r²SCAN on HSE06 geometries gives a Rh substitutional on Ge (RhGe) in rutile GeO₂ (P4₂/mnm) (charge +1, spin 1, approx. D2h) a spin population summed over all Ge atoms of -0.01 electrons, a spin population summed over all O atoms of 1.02 electrons and a spin population summed over all Rh atoms of 1.00 electrons.